Computed values

compound, symmetry, case, theory, remark, result
gamma′-AlCu3, -, "averaged over orientations, single crystal with fully diffuse surfaces, with the a axis shorter than b", r²SCAN + a Boltzmann size-effect model, not checked against measurements; its bulk resistivity comes from a calculation that missed its lab check, 295 K resistivity of a 5 nm-thick film 11.8 μΩ cm; 295 K resistivity of a 10 nm-thick film 8.45 μΩ cm; 295 K resistivity of a 20 nm-thick film 6.55 μΩ cm; 295 K resistivity of a 50 nm-thick film 5.33 μΩ cm
reactant complex of the gas-phase reaction Mo(MeCp)(CO)2(NO) + Si(OH)(NH2)3 → Mo(OSi(NH2)3)(CO)2(NO) + MeCpH, -, singlet; second reactant: a molecular model of a silanol on nitride; surface modeled: silicon nitride; MeCpH: 1-methylcyclopentadiene, ωB97X-D3(BJ), -, scissile Mo–C bond distance 2.34 angstrom; MBO(Mo–C) for the bond broken during the reaction 1.84; scissile H–O bond distance 0.97 angstrom; MBO(H–O) for the bond broken during the reaction 0.90; r(Mo–O) for the bond made in the reaction 3.73 angstrom; Mo–O Mayer BO (bond made in the reaction) 0.00
isolated slab with 3 metal-atom layers built from bulk ferroelectric Pca21 ZrO2 in the (111) orientation, -, "polar axis c, with 4 H2O taken up on each face and 1 × (H⁺ taken off on the positive face and H⁺ added on the negative face) per 46 Å² cell", r²SCAN+rVV10, not checked against measurements, average bond length in cation layer 1 from the positive polar surface 2.154 angstrom; average bond length in cation layer 2 from the positive polar surface 2.147 angstrom; average bond length in cation layer 3 from the positive polar surface 2.147 angstrom
"HI adsorbed on Ru(0001), with a quarter layer of O in hcp hollows (2×2)", -, "coverage 0.99 per nm², intact", r²SCAN+rVV10, "at best metastable, as a reacted form is lower in r2SCAN+rVV10", shortest bond from adsorbate I to surface Ru 2.72 angstrom; largest change in iodine-hydrogen bond length on adsorption 0.029 angstrom
amorphous In-Ga-Zn oxide (In:Ga:Zn = 1:3:6), -, "Zn atom (bonded to 4 O; 2.86 Å from the defect) at interstitial H (charge -1; as H on metal; nearest metals Zn at 1.7 Å, In at 1.9 Å, Zn at 2.8 Å, Zn at 2.9 Å and Zn at 3.2 Å)", HSE06 on r²SCAN geometries, such values missed their lab check; a learned potential made the glass; usually not the lowest form at this charge, ⁶⁷Zn NMR quadrupolar coupling parameter C_Q 25.8 MHz
(2×1) phase of H-covered Si(001), -, "band of the Ge-H stretch of GeH bonded to B, Ge and two Si (one mode per cell) at the reacting site after the step BH3(g) + H* → BH2* + H2(g) (at a surface Ge atom next to Ge), 2.4 nm² cell", PBEsol, the product may have lower forms, ⟨d⟩ of the stretching bonds 1.556 angstrom
(100) ScF3 at the fivefold site, -, "ligand transfer F* + Si(CH3)4 → CH3* + SiF(CH3)3, which hands CH3 to a top Sc atom (originally bonded to 5 F), 1.62 nm² cell", transition-state theory on HSE06-D3(BJ)//r²SCAN+rVV10, r2SCAN+rVV10 missed its lab check on barriers; the products lie above the transition state, log10(k/s⁻¹) from the adsorbed state at 150 °C -10.6; log10(k/s⁻¹) from the adsorbed state at 250 °C -6.2; log10(k/s⁻¹) from the adsorbed state at 350 °C -3.2
C15 ScAl2, "Fd-3m, No. 227", r2SCAN structure, PBEsol + Boltzmann transport with a constant relaxation time, the same calculation in r2SCAN missed its lab check on Hall coefficients for a constant mean free path, "ordinary RH at 295 K (low-field limit, negative if electron-like) 4.28 ×10⁻¹⁰ m³/C"
amorphous Al2O3 surface with OH at an areal density of 7.2 nm⁻², -, "I atom (bonded to Ti; accepting an H bond from O; one of 3 alike) of intact adsorbed TiI4, coverage 0.90 per nm²", r²SCAN ΔSCF on r²SCAN+rVV10 geometries, "not checked against measurements; one small patch, and a learned potential made the glass; the surface is metastable, as it has a lower form; partly dissociated, with a bond stretched by over 18%; a bond of the surface opens", core-level I 3d5/2 binding-energy shift (relative to I bonded to Ti in gaseous titanium tetraiodide) -2.27 eV; initial-state part of the I 3d5/2 shift (relative to I bonded to Ti in gaseous titanium tetraiodide) -1.43 eV; final-state (screening) part of the I 3d5/2 shift (relative to I bonded to Ti in gaseous titanium tetraiodide) -0.84 eV
amorphous In-Zn oxide (In:Zn = 1:3), -, "In atom (bonded to 6 O; 3.32 Å from the defect) at an O vacancy (charge 0; the missing O was bonded to 1 In and 3 Zn; nearest metals Zn at 1.7 Å, Zn at 1.8 Å, In at 2.0 Å, Zn at 2.4 Å and In at 3.3 Å)", r2SCAN, not checked against measurements; a learned potential made the glass; with the core hole its sign may differ, initial-state contribution to the In 1s binding energy shift from the average over In atoms in the defect-free film -0.03 eV; initial-state In 1s core-level shift (CLS) from the same atom's binding energy in the pristine structure 0.01 eV
3-layer stack of WSi2N4 in AbBcBbA BcCaCcB AbBcBbA stacking, -, "sites lettered from the bottom, anions in capitals", optB86b-vdW, not checked against measurements, vdW gap d_vdW between layers 1 and 2 from the bottom (atomic plane to atomic plane) 2.989 angstrom; vdW gap d_vdW between layers 2 and 3 from the bottom (atomic plane to atomic plane) 2.989 angstrom
uncharged aqueous species [Ti(NH2O)(OH)3(H2O)], -, "roughly octahedral, singlet, ligand bound by 1 O on N and 1 amine N; ligand, in any protonation state: hydroxylamine", ωB97M-V/SMD//B3LYP-D4 with 12 explicit outer waters, -, net intrinsic atomic orbital charge of the outer-sphere water molecules 0.05 e
clean NiAl(110) slab, -, "C atom (bonded to 3 H and C; one of 3 alike) of intact adsorbed AlEt3, coverage 1.08 per nm²", r²SCAN ΔSCF on r²SCAN+rVV10 geometries, not checked against measurements, "initial-state part of the C 1s shift (relative to C bonded to 3 H and C in gaseous AlEt3, after adding the adsorbate-free surface's work function) 0.46 eV"
formation of [In(SO3)(H2O)5]⁺ and H2O from [In(H2O)6]³⁺ and SO3²⁻ in aqueous solution, -, "ligand, in any protonation state: sulfite", ωB97M-V/SMD//B3LYP-D4 with 12 explicit outer waters plus a DLPNO-CCSD(T) correction found without them, the same calculation in ωB97M-V/SMD missed its lab check; the method's mean absolute error on like measurements is 2.3 log units, log K for binding at 25 °C 9.7
tBuNH2 adsorbed on bare Rh(111), -, "coverage 1.01 per nm², intact", rev-vdW-DF2, -, shortest bond from adsorbate N to surface Rh 2.16 angstrom
a single Mn adatom on bare β-Mo2N(001), -, -, r²SCAN+rVV10, this method missed its lab check on metal adatoms; the slab's magnetism may be an artefact, ΔE_ads from the free atom (negative = exothermic) -2.849 eV
wurtzite AlN, P63mc, "N on Al's site, charge -1, spin 1/2, about Cs symmetry, nucleus: Al with 4 N at 1.89 to 1.90 Å, 5.89 Å from the atom with the most spin, mean of 2 alike", HSE06, -, ²⁷Al nuclear quadrupole coupling constant (NQCC) 1.78 MHz; quadrupole asymmetry parameter 0.34; Voronoi atomic spin population ρ 0.001 electrons
rock salt GaN with compensating vacancies on 2.08% of the cation sites and compensating vacancies on 2.08% of the N sites, -, "stress-free, Ga47N47 cell", r²SCAN+rVV10, -, effective coordination number (ECN) of Ga 5.7; mean bond length at Ga sites 2.092 angstrom; effective coordination number (ECN) of N 5.7; mean bond length at N sites 2.093 angstrom
gas-phase dissociation guan⁺ (rearranged) → (CH3)2NCNCH(CH3)2⁺ + NiPr, -, "parent molecule: the neutral radical of the N,N'-diisopropyl-2-dimethylamidoguanidinato ligand", ωB97M-V//ωB97X-D3(BJ), not checked against measurements, ΔE of dissociation at 0 K 3.23 eV
B in place of Hf at the 180° domain wall on (010) in polar orthorhombic (Pca21) Hf0.5Zr0.5O2, -, "with the tetragonal pattern reversed and the polar layers in register, which is locally Pbca, cations ordered in planes that alternate along c, charge -1, defect at (0, 0, 0) of the non-polar parent's cell, one defect per 53 Å² of wall", LDA on r²SCAN+rVV10 geometries, "not checked against measurements; uncorrected for its images' field, which can attract the wall", Eb to the domain wall (positive if attractive) 0.180 eV; unsigned energy difference of the defect between the two domains 0.001 eV
gas-phase dissociative electron attachment e⁻ + ZnMe(StBu) → Zn(StBu)⁻ + CH3, -, -, B2GP-PLYP-D3(BJ)//ωB97X-D3(BJ), not checked against measurements, "Eth (thermochemical, 0 K) 1.40 eV"
O interstitial in amorphous In-Ga-Zn-O (In:Ga:Zn = 3:1:1), -, "at a site where it rests at charge 0 as a peroxide ion, with O bonded to In at 2.11 Å, In at 2.11 Å, and O bonded to Zn at 2.06 Å, In at 2.15 Å, Fermi level at the conduction band minimum, against ½O2", DD-PBE0, "a learned potential made the glass; not checked against measurements, and a related check on crystals missed; one site in one model", charged-state formation energy (q = 0) 0.72 eV; charged-state formation energy (q = -2) -1.55 eV
HI* → H* + I* on Si-terminated tetragonal MoSi2(112) with 14.5 preadsorbed O atoms per nm², -, 1.24 nm² cell, harmonic transition-state theory on rev-vdW-DF2, "this method missed its lab check on clean surfaces' barriers; the surface itself rearranges; the layer has a lower arrangement that the search missed; may include a further rebuilding of the surface; the products may have a lower form, or attract", "log10 kb (s⁻¹ per site, unit coverages) at 300 °C -0.7"
beryllium–thallium neutral-atom pair in isolation, -, "lowest electronic state found, classical scattering by the repulsive part of the potential, by centre-of-mass energy", scalar-relativistic CCSD(T), not checked against measurements, momentum-transfer cross section at 100 eV 2.70 Å²; momentum-transfer cross section at 300 eV 1.51 Å²; momentum-transfer cross section at 1000 eV 0.687 Å²
a-In–Ga–Zn–O with cation ratio In:Ga:Zn = 4:1:1, -, "In atom (with a share of the trapped electrons; neighbours O at 2.09, 2.09 and 2.11 Å; nearest metal Ga at 2.61 Å; 2.21 Å from the defect) at an O vacancy holding one H (charge -1; as H on metal; the missing O was bonded to 3 In and 1 Ga; nearest metals In at 2.2 Å, In at 2.2 Å, Ga at 2.6 Å, In at 2.9 Å and In at 3.0 Å)", LAK on r²SCAN geometries, "such values missed their lab check, which had only other elements; a learned potential made the glass; metals trap two of the electrons, and in HSE06 such forms are almost never as stable as charge +1; includes a lasting rearrangement of the glass", ¹¹⁵In quadrupole coupling C_Q (eQV_zz/h) 177 MHz; η (EFG) 0.73
uncharged aqueous species [MgF(OH)(H2O)4], -, "octahedral, singlet", ωB97M-V/SMD//B3LYP-D4 with 12 explicit outer waters, -, net intrinsic atomic orbital charge of the outer-sphere water molecules -0.03 e
gas-phase ion-pair formation e⁻ + SiF(NMe2)2 → Si(NMe2)2⁺ + F⁻ + e⁻, -, -, r²SCAN-D4//ωB97X-D3(BJ), not checked against measurements, "Eth (thermochemical, 0 K) 8.83 eV"
the head-to-tail 90° domain wall on (101) in tetragonal PbTiO3, -, -, r2SCAN, the same calculation in r2SCAN+rVV10 missed its lab check, 2ξ from tanh fit of the wall profile 2.2 angstrom
originally adsorbate-free β-Si3N4(10-10) with 4.5 × 10¹⁴ N atoms/cm² each replaced by 3 Cl, -, "removal of one surface atom as SiCl4(g), 1.32 nm² cell", rev-vdW-DF2//r²SCAN+rVV10, "not checked against measurements; a rebuilt layer, which a real surface needn't reach; an upper bound", "energy cost of removal at the easiest site found, with any ligands abstracted from the surface 4.85 eV"
silicon dangling bond back-bonded to three carbon atoms near the interface of Al2O3 with the (0001) face of 4H-SiC, -, "0.8 Å into the 4H-SiC from interface 1, the Si face, (0001), of 4H-SiC against Al2O3, total charge +1, reaction: Si-H + H on an anion → bare Si + H2", HSE06 + transition-state theory with a kT/h prefactor, one path at one site in one model; this method missed its lab check, "log10 kf (kf in s⁻¹, ZPE-corrected) at 125 °C -6.3; log10 kf (kf in s⁻¹, ZPE-corrected) at 400 °C 1.8"
gaseous Co(SiCl3)(CO), -, name: carbonyl(trichlorosilyl)cobalt, ωB97M-V//ωB97X-D3(BJ), -, 2S+1 (ground state) 3
"aluminum-doped ZrO2 in the polar Pca2_1 phase, Al on 6.25% of cation sites with compensating V_O on 1.56% of O sites", -, "(111) film at +2% biaxial strain, one quasi-random Zr30Al2O63 cell, single domain, axis 1 the long one and 3 along the polarization as counted from fluorite", r2SCAN, not checked against measurements; functionals disagree widely, piezoelectric coefficient e33 -1.18 C m⁻²